Calculated properties

We ran CCSD(T)//ωB97X-D3(BJ) on the fragmentation of an isolated TiF₄(OH₂) molecule into TiF₄⁻ and H₂O upon electron attachment (remark: not checked against measurements; some of this molecule's thresholds have a large triples correction) and found that its thermochemical threshold at 0 K is -1.14 eV.

When Pt on Zr's site in monoclinic ZrO2 (P21/c) (charge -1, spin 1/2, about C1 symmetry, nucleus: Zr with 7 O at 1.99 to 2.32 Å, 3.97 Å from the atom with the most spin) is calculated with r2SCAN on HSE06 geometries (remark: hardly checked against measurements for such a metal; this charge is never the stable one; the isotropic part lacks core polarization; in a test radical the isotropic part was over 25% off the all-electron value), the ⁹¹Zr anisotropic hyperfine coupling constant b (A∥ = a + 2b) is -1.31 MHz.

When an isolated W adatom on Ru(0001) with 25% Mg in the top layer is calculated with PBEsol (remark: not checked against measurements; the added element's arrangement is assumed), the lowest-barrier direction's hop activation energy is 2.604 eV and the activation energy for adatom exchange with a surface atom is 2.948 eV.

We ran r2SCAN+rVV10 on r2SCAN geometries on an extra Ir atom in porous organosilicate glass (SiCOH) with two methyl groups to three Si (total cell charge 0, mean over cells of the lowest-energy site) (remark: not checked against measurements; the glass is a bond-switching model) and found that its solution energy relative to bulk Ir is 4.22 eV and its dissolution energy with respect to a free Ir atom is -3.35 eV.

We ran RPBE on r2SCAN+rVV10 geometries on a shorted capacitor of polar (Pca21) ZrO2 (001) between W(110) electrodes (8 cation planes thick, bcc W strained to fit the film, abrupt single-domain model, polarization counted from cubic fluorite, with 1/2 O added and 1/2 H added for each outermost cation at its top interface, at the bottom electrode) (remark: the same calculation in r2SCAN+rVV10 missed its lab check; includes any change in the interface's bonding) and found that its electron barrier change ΔΦn upon polarization switching (away from the electrode minus toward it) is -0.33 eV.

When gaseous CaF2 (name: calcium difluoride) is calculated with G0W0@ωB97X-D3(BJ)//ωB97X-D3(BJ) (remark: not checked against measurements), the negative of the energy of occupied level 2 relative to vacuum, counted from the highest, degenerate levels grouped is 12.8 eV, the negative of the energy of occupied level 3 relative to vacuum, counted from the highest, degenerate levels grouped is 13.5 eV and the negative of the energy of occupied level 4 relative to vacuum, counted from the highest, degenerate levels grouped is 33.6 eV.

When a free-standing (101) film of 6 cation layers cut from tetragonal (P42/nmc) Hf0.5Zr0.5O2 (indexed on a 3.6 × 3.6 × 5.2 Å cell, Hf and Zr in alternate planes, bare, doped with 2 Sc for Hf and 1 O vacancy per 45 Å² cell, dopants in the outermost cation layer) is calculated with one-shot HSE06 on r2SCAN+rVV10 orbitals and geometries (remark: not checked against measurements; the doped film is only metastable), the energy of solution of Sc from cubic bixbyite Sc₂O₃, releasing monoclinic HfO₂ is -0.172 eV per Sc.

We ran r²SCAN on Mo on the Ti site at the (113) twin boundary in C54 TiSi₂ (Ti-site substitution at a distance of 1.2 Å from the boundary plane, 0.72 nm² per solute atom, lattice parameters ordered a < b < c) (remark: not checked against measurements) and found that its energy change on moving the solute from a substitutional site in bulk TiSi₂ to the segregation site is -0.04 eV.

When Ga_Hf defect near the interface between amorphous HfO₂ and the amorphous InGa₃Zn₂O₈ beneath it (0.8 Å from interface 2 in a-HfO₂, coordinated by 6 O) is calculated with HSE06 (remark: one site in one model; involves a charge at which the stack's own anions bond to each other; this method missed its lab check), the U_eff = E(q+1) + E(q−1) − 2E(q) at q = 0 is -1.05 eV.

We ran RPBE//rev-vdW-DF2 on atomic I adsorbed on Si-terminated TaSi2(10-12) precovered with 11.8 Si per nm² (1.53 nm² cell) (remark: the same calculation in rev-vdW-DF2 missed its lab check on clean surfaces) and found that its adsorption energy E_ads (negative = bound) is -2.28 eV.

When the product complex of the gas-phase ligand exchange Sc(N(CH3)2)3 + Si2H6 → ScH(N(CH3)2)2 + CH3N(CH3)SiH2SiH3 (singlet state) is calculated with ωB97X-D3(BJ), the entropy relative to the separated reactants at 298 K and 1 bar is -177.6 J/(mol K) and the Hirshfeld charge of the first reactant fragment is 0.12 e.

When a Fe-for-Al substitution in wurtzite AlN (P6₃mc, #186) (q = +2, S = 3/2, without phonon–carrier scattering, orientational average) is calculated with r2SCAN + T-matrix and Boltzmann transport (remark: this method missed its lab check on dopants that give free carriers; the defect's scattering is probably a little low; leaves out scattering by the defect's spin or reorientation; rough, as its electronic state depends on the k-points; the force constants are rough), the κph (T = 300 K, n_def = 1 × 10¹⁷ cm⁻³) is 343 W/m·K, the κ_lat(300 K) at a defect concentration of 1×10¹⁸ cm⁻³ is 333 W/m·K, the phononic thermal conductivity at 300 K with 1 × 10¹⁹ defects per cubic centimetre is 267 W/m·K, the κ_latt(300 K) at a defect concentration of 1×10²⁰ cm⁻³ is 121 W/m·K and the lattice thermal conductivity (LTC) with 1 × 10^21 defects/cm^3 at T = 300 K is 35.4 W/m·K.